Calculated properties

Formula	Symmetry	Method	Remark	ΔH$_{f}$ [eV atom⁻¹]
TaNbN2	P3m1	WC	doubtful: it includes the strain energy of another functional's geometry	-0.9
CrTiCP	Pm	GGA-PBEsol	-	-0.6